Calculated properties

| Crystal | Case | Functional | Remark | ΔEco-ads of the two molecules prior to reaction (negative means binding) [eV] | Energy change of reaction, separated reactants to products after desorption [eV] | Reaction energy from the separated reactants to the adsorbed products, before desorption [eV] | Desorption energy of the two gaseous products together [eV] |
|---|---|---|---|---|---|---|---|
| amorphous SiO2 with an OH coverage of 4.1 nm⁻² | etch step (*O)SiF3 + HF(g) + NH3(g) → *OH + NH3(g) + SiF4(g) (HF breaking the last Si-O back bond, with NH3 as the proton's relay; once the site has reacted with 2 HF), initial bond lengths at one Si site: Si–F 1.56, 1.57, 1.57 Å, Si–O 1.60 Å, cell area 1.45 nm² | ωB97M-V//r2SCAN+rVV10 with a CCSD(T) cluster correction | not checked against measurements; one patch of a glass that a learned potential made; one site of one small amorphous model; the surface is metastable, as it has a lower form | -1.16 | -0.16 | -1.00 | 0.84 |